{"formula": "In2Ni2La", "sg": "I4/mmm", "case": "(211) slab, spin-paired calculation", "xc": "r2SCAN+rVV10", "surface energy σ [J m-2]": 1.18}
{"formula": "Ba2PtSb2", "sg": "C2/m", "case": "(20-1) surface", "xc": "DFT-PBEsol", "surface energy σ [J m-2]": 0.46}
{"formula": "Ir6Zr2B", "sg": "Fm-3m", "case": "(111) slab", "xc": "DFT-r2SCAN", "surface energy σ [J m-2]": 2.56}
{"formula": "IrNiZr", "sg": "Imma", "case": "(101) slab, spin-paired calculation", "xc": "DFT-r2SCAN", "surface energy σ [J m-2]": 2.33}
{"formula": "GaMgCuTe3", "sg": "Cm", "case": "(11-2) slab", "xc": "r2SCAN+rVV10", "surface energy σ [J m-2]": 0.53}
{"formula": "HfNi6Ge4", "sg": "P-6m2", "case": "(30-31) surface, no spin", "xc": "DFT-r2SCAN", "surface energy σ [J m-2]": 1.57}
{"formula": "RhGdTe", "sg": "F-43m", "case": "(110) slab", "xc": "DFT-r2SCAN", "surface energy σ [J m-2]": 0.94}
{"formula": "CO", "sg": "Pnma", "case": "(011) surface", "xc": "r2SCAN+rVV10", "surface energy σ [J m-2]": 0.05}
{"formula": "V20FeSi4C7", "sg": "Cmm2", "case": "(131) surface", "xc": "DFT-r2SCAN", "surface energy σ [J m-2]": 2.88}
{"formula": "PdLi2Sb", "sg": "Fm-3m", "case": "(110) slab", "xc": "r2SCAN+rVV10", "surface energy σ [J m-2]": 0.72}
{"formula": "CuPN2", "sg": "I-42d", "case": "(102) surface", "xc": "DFT-r2SCAN", "surface energy σ [J m-2]": 1.65}
{"formula": "Cd3MgS4", "sg": "P-43m", "case": "(100) slab", "xc": "DFT-r2SCAN", "surface energy σ [J m-2]": 0.66}
{"formula": "MoSiB", "sg": "Cmcm", "case": "(010) surface", "xc": "DFT-r2SCAN", "surface energy σ [J m-2]": 1.34}
{"formula": "Al2BiSe4", "sg": "P4/nnc", "case": "(100) slab", "xc": "DFT-r2SCAN", "surface energy σ [J m-2]": 0.24}
{"formula": "Er3Ni6Si2", "sg": "Im-3m", "case": "(310) surface, no spin", "xc": "DFT-r2SCAN", "surface energy σ [J m-2]": 1.93}
{"formula": "beta-brass (ZnCu)", "case": "(210) slab", "xc": "r2SCAN+rVV10", "surface energy σ [J m-2]": 1.81}
{"formula": "Zn2SeS", "sg": "P-4m2", "case": "(100) slab", "xc": "r2SCAN+rVV10", "surface energy σ [J m-2]": 0.61}
{"formula": "AgMgGaSe3", "sg": "P21", "case": "(10-4) surface", "xc": "DFT-r2SCAN", "surface energy σ [J m-2]": 0.39}
{"formula": "Cu2Mg4La", "sg": "P42/mnm", "case": "(100) slab", "xc": "DFT-r2SCAN", "surface energy σ [J m-2]": 0.99}
{"formula": "Ba2P2O7", "sg": "Pnma", "case": "(012) surface", "xc": "r2SCAN+rVV10", "surface energy σ [J m-2]": 0.77}
{"formula": "UFeGa5", "sg": "P4/mmm", "case": "(100) surface", "xc": "DFT-r2SCAN", "surface energy σ [J m-2]": 1.57}
{"formula": "Zr2Cu", "sg": "C2/m", "case": "(111) surface", "xc": "DFT-r2SCAN", "surface energy σ [J m-2]": 1.72}
{"formula": "Ga3Ta2Zr3", "sg": "P63/mcm", "case": "(10-10) slab", "xc": "r2SCAN+rVV10", "surface energy σ [J m-2]": 2.34}
{"formula": "TiTaN3", "sg": "P21/c", "case": "(001) surface", "xc": "DFT-r2SCAN", "surface energy σ [J m-2]": 1.02}